{"formula": "Ta2Mo3", "sg": "No. 166", "case": "V_Ta^{0}, 35-atom supercell, Ta-rich conditions", "xc": "MS-PBEl", "remark": "doubtful: it includes the strain energy of another functional's geometry", "formation energy [eV]": 4.73}
{"formula": "LiGaAs2O7", "sg": "No. 5", "case": "V_O^{0} (site 1 of 4), relative to the pure elements, supercell of 33 atoms", "xc": "DFT-PBEsol", "formation energy [eV]": 2.54}